First-principles data

ThPt2 (I4/mmm) by r²SCAN => elastic constant (C11) 238 GPa, elastic constant (C12) 121 GPa, elastic constant (C13) 118 GPa, elastic constant (C33) 244 GPa, elastic constant (C44) 70.4 GPa, elastic constant (C66) 72.4 GPa
Ni3Zn2Si (Cmmm) by r²SCAN => elastic constant (C11) 291 GPa, elastic constant (C12) 78.3 GPa, elastic constant (C13) 172 GPa, elastic constant (C22) 280 GPa, elastic constant (C23) 169 GPa, elastic constant (C33) 177 GPa
C8H10Cl2N6Zn (C2/c) by r²SCAN+rVV10 => elastic constant (C44) 2.1 GPa, elastic constant (C55) 10.1 GPa, elastic constant (C66) 0.0 GPa, elastic constant (C15) -1.0 GPa, elastic constant (C25) -3.9 GPa, elastic constant (C35) 4.0 GPa
BaRhPt (Imma) by r²SCAN => elastic constant (C11) 186 GPa, elastic constant (C12) 72.9 GPa, elastic constant (C13) 85.8 GPa, elastic constant (C22) 176 GPa, elastic constant (C23) 89.4 GPa, elastic constant (C33) 161 GPa
ReFeP (Pnma) by r²SCAN => elastic constant (C44) 180 GPa, elastic constant (C55) 164 GPa, elastic constant (C66) 209 GPa
terbium trihydride (TbH3) (Fm-3m) by r²SCAN => elastic constant (C11) 103 GPa, elastic constant (C12) 101 GPa, elastic constant (C44) 104 GPa
Ta2CTeS (P3m1) by r²SCAN+rVV10 => elastic constant (C11) 261 GPa, elastic constant (C12) 53.4 GPa, elastic constant (C13) 19.6 GPa, elastic constant (C33) 81.2 GPa, elastic constant (C44) 23.4 GPa, elastic constant (C14) 0.7 GPa
HfTaSn (P4/nmm) by r²SCAN (remark: elastically unstable) => elastic constant (C11) 162 GPa, elastic constant (C12) 171 GPa, elastic constant (C13) 102 GPa, elastic constant (C33) 250 GPa, elastic constant (C44) 55.2 GPa, elastic constant (C66) 146 GPa
Ba3PdAs4 (Immm) by r²SCAN+rVV10 => elastic constant (C11) 84.3 GPa, elastic constant (C12) 24.9 GPa, elastic constant (C13) 32.8 GPa, elastic constant (C22) 90.5 GPa, elastic constant (C23) 42.8 GPa, elastic constant (C33) 80.9 GPa
C5H10Cl3MoO2 (P-1) by r²SCAN+rVV10 => elastic constant (C11) 18.6 GPa, elastic constant (C12) 5.4 GPa, elastic constant (C13) 6.3 GPa, elastic constant (C22) 25.7 GPa, elastic constant (C23) 10.7 GPa, elastic constant (C33) 17.4 GPa
P2Te4O13 (P2_1/c) by r²SCAN+rVV10 => elastic constant (C11) 90.3 GPa, elastic constant (C12) 27.3 GPa, elastic constant (C13) 30.0 GPa, elastic constant (C22) 96.6 GPa, elastic constant (C23) 34.5 GPa, elastic constant (C33) 85.9 GPa
YCrF6 (C2/m) by r²SCAN+U+rVV10 (remark: elastically unstable) => elastic constant (C46) 16.4 GPa